Simulation summary

HSE06 predicts that the V_N + 2F defect close to the Al2O3/GaN(0001) interface (0.9 Å deep in GaN, interface 2, N-face (000-1) GaN/Al2O3) (remark: one site in one model; its depth differs with its charge) has a net spin moment, q = +1 of 0.00 μ_B.